DFT results

Compound	System	Method	Remark	Distance from the Au atom to its nearest neighbour, O (charge -4) [Å]	Distance from the Au atom to its nearest neighbour, O (charge -5) [Å]
ferroelectric orthorhombic zirconia	gold interstitial (Au_i)	r²SCAN	this charge state isn't settled	2.42	2.46